According to optB86b-vdW, a parallel bilayer of GaSe-type AlSe in AbbA BccB stacking (stacking listed bottom to top, anions in uppercase) (remark: not checked against measurements; sensitive to the choice of valence shells) has an interlayer distance between facing atomic planes of 3.278 Å.

At the HSE06-D3(BJ)//r²SCAN+rVV10 level, the reaction B-O-H* + GaMe3 → B-O-GaMe2* + CH4 (next cycle's ligand exchange; following O-H* + BCl3 → O-BCl2* + HCl and then O-BCl2* + H2O → O-BCl(OH)* + HCl and then O-BCl(OH)* + H2O → O-B(OH)2* + HCl; the grafted B is bonded to one O of the surface) on (101) face of α-cristobalite (SiO₂) bearing 4.9 single silanols (≡Si–OH) per square nanometre (A_cell = 1.63 nm²) (remark: r2SCAN+rVV10 missed its lab check on barriers) shows a barrier height ΔE‡ referenced to the adsorbed reactant state of 1.08 eV, a TS energy relative to isolated reactants of 0.24 eV, a backward activation energy from the adsorbed product complex of 1.55 eV and an overall barrier Eb (biggest climb from any state to a downstream state, up to and including desorption) of 1.08 eV.

At the LAK on r²SCAN geometries level, InAlP₂:C (P-4m2, [C] = 6.8×10²⁰ cm⁻³, 6.25% of In sites) (ordered alloy, neutral dopants (periodic supercell), pristine r2SCAN lattice, site symmetry Cs, spin-orbit coupling excluded) (remark: not checked against measurements; another form is close in energy, and other methods may prefer it) shows a M_tot per dopant of 1 μ_B, a site-projected magnetic moment of C of 0.37 μ_B and a magnetic moment on the ligands of C of 0.03 μ_B.

At the DFT (r2SCAN) level, a Ga atom (bonded to 4 O; 3.75 Å from the defect) at an O vacancy holding two H (charge +2; as one H on metal and a hydroxyl; the missing O was bonded to 1 In, 1 Ga and 1 Zn; nearest metals Ga at 2.0 Å, In at 2.2 Å, Zn at 2.2 Å, Ga at 3.2 Å and Ga at 3.8 Å) in amorphous In-Ga-Zn oxide (In:Ga:Zn = 1:4:1) (remark: such values missed their lab check; a learned potential made the glass) shows a ⁷¹Ga NMR quadrupolar coupling parameter C_Q of -11.6 MHz and an electric-field-gradient (EFG) asymmetry η of 0.36.

According to hybrid DFT (HSE06), H_i in a-In-Ti-O (In:Ti = 5:1) (155-atom cell, configuration 1, Fermi energy at the conduction band edge, ½H₂ reference) (remark: a learned potential made the glass; the activation energy is too high, to judge by measurements on In-Ga-Zn oxides; the highest saddle's energy is only estimated) has a ΔEf(min) + ΔEm(long-range) for charge state +1 of 0.17 eV.

According to RPBE-D3//r²SCAN+rVV10, SiH₂Cl₂ on GaN(0001) with 0.75 F per top Ga atom (coverage 0.95 per nm², reacted: split into SiH2Cl (on F and Ga) and Cl (on Ga), 1 Si-Cl bond opened) (remark: not checked against measurements; the slab has an unscreened polarization field; other products may be lower) has a reactive adsorption energy from the gas (negative if exothermic) of -1.30 eV.

At the BEEF-vdW on rescaled rev-vdW-DF2 geometries level, a single C_Al defect 5.7 Å beneath the Al-terminated NiAl(100) surface (C displaced from the lattice site after relaxation) (remark: the same calculation in rev-vdW-DF2 missed its lab check on pure metals; the clean slab may be magnetic; a host atom moved far off its site; metastable, as a structure with a displaced host atom lies lower) shows a ΔE for host + CH₄(g) → host with C in place of one Al + 2 H₂(g) + Al(s) of 5.47 eV.

According to DFT (PBEsol), cubic ZnTe (F4̄3m) (shear plane (111), shear direction [11̄0], remaining stresses zero) has a shear stress (true) at 1.4% applied shear strain of 0.26 GPa, a shear stress (true) at 3.5% applied shear strain of 0.66 GPa, a shear stress (true) at 7% applied shear strain of 1.29 GPa, a shear stress (true) at 10.5% applied shear strain of 1.87 GPa, a shear stress (true) at 14% applied shear strain of 2.37 GPa and a shear stress (true) at 17.5% applied shear strain of 2.79 GPa.

According to RPBE//rev-vdW-DF2, CH₂C* → CHC* + H* on Ir(100) has an intrinsic activation energy of the surface step, from the adsorbed reactant of 0.50 eV.

According to RPBE//rev-vdW-DF2, the reaction Mo((CH3)3CN)2(N(CH3)2)2* → Mo((CH3)3CN)2(CH3NCH2)(N(CH3)2)* + H* on Si-terminated tetragonal MoSi2(112) precovered with 2.4 N(CH3)2 per nm² (slab cell with a surface area of 1.65 nm²) has an apparent activation barrier, referenced to the gas-phase reactant of 4.57 eV.

According to hybrid DFT (HSE06), the Cuᵢ–Sn_Si pair in c-Si (charge 0, spin 1/2, about C2v symmetry, nucleus: Si with 4 Si at 2.36 Å, 4.71 Å from the atom with the most spin, mean of 2 alike) (remark: probably depends on the cell's size; the isotropic part lacks core polarization) has an eigenvalue of A(²⁹Si) closest to zero of -28.6 MHz, a ²⁹Si hyperfine parameter A2 (principal values ordered by magnitude) of -28.6 MHz and a ²⁹Si HF tensor principal value Aii (largest in magnitude) of -29.7 MHz.

At the rev-vdW-DF2 level, O₃ on EtCp-precovered Ru(101̄5) (1.8 EtCp/nm²) (slab cell with a surface area of 1.69 nm²) (remark: includes a transfer of charge that depends on the cell, and is probably overstated; an adsorbed state may be short-lived; only a state on top of the layer, and a chemisorbed one may have been missed; it may split as it lands) shows a total net Bader charge summed over the adsorbate atoms of -0.59 e, a change in work function due to adsorption of 0.82 eV and a harmonic ν_max of the adsorbate of 1036 cm-1.

According to hybrid DFT (HSE06), the Ta_Hf–C_O pair in monoclinic HfO₂ (P2₁/c) (charge +2, spin 1/2, on the O site with 3 Hf at a mean 2.08 Å, about C1 symmetry, nucleus: Ta with 6 O at 1.98 to 2.19 Å and 1 C at 2.05 Å, part of the defect, 2.05 Å from the atom with the most spin) (remark: transition-metal guests' couplings missed their lab check; much of the isotropic part may be the PAW potential's error; the PAW potential made test molecules' isotropic parts too large; the orbital term is left out, and may be large; the isotropic part lacks core polarization; in a test radical the isotropic part was over 25% off the all-electron value) has a smallest-magnitude principal value of the ¹⁸¹Ta hyperfine coupling tensor of -3.77 MHz, an A(¹⁸¹Ta) principal component (intermediate in magnitude) of 8.81 MHz and a ¹⁸¹Ta A-tensor principal component with the largest absolute value of -18.8 MHz.

At the DFT (r2SCAN) level, an O atom (bonded to 4 Zn at 1.92 to 2.12 Å) in a-In-Zn-O (cation ratio In:Zn = 1:5) (pristine, quenched model 6) (remark: such values missed their lab check; a learned potential made the glass; the sign means little, as η is near 1) shows a ¹⁷O quadrupolar coupling constant C_Q of -2.07 MHz and an electric-field-gradient (EFG) asymmetry η of 0.97.

According to ωB97M-V/SMD//B3LYP-D4, In(OH)₂(H₂O)–PH₂ + H₃O⁺(aq) (In–P acid hydrolysis, InP cluster model) (hydrolytic pathway, 1 M etchant, 4 added explicit waters) (remark: this method missed its lab check; the metal has fewer neighbors than in many solids, so may react far more easily than its film; the metal may hold too few waters; ωB97M-V's barriers on metals are below measured ones) has a Gibbs free energy of activation ΔG‡ at 25 °C for the greatest climb from the reactants or any previously reached minimum of 95.9 kJ/mol and a log10 of the reaction rate per bond in 1/s from the Eyring equation at 25 °C with 1 M etchant of -4.0.

According to DFT (r2SCAN), Sn-substituted GaAs (F-43m, 1.56% Sn occupancy on the As site, 3.4×10²⁰ cm⁻³) (regularly spaced neutral dopants, constrained to the pristine r2SCAN cell, no SO coupling) (remark: not checked against measurements; its carriers are neither clearly free nor bound; the valence band edge is ill-defined) has a calculated average energy of the dopant-induced band in the gap above Ev of 0.05 eV, a calculated offset from the valence band maximum to the bottom of the in-gap dopant band of -0.01 eV, a calculated maximum energy of the in-gap impurity band (IB), referenced to Ev of 0.17 eV, a fractional occupation of the impurity band in the band gap of 71 %, a degree of localisation on Sn of the impurity band in the gap of 14 % and an in-gap IB weight on the NN atoms of Sn of 12 %.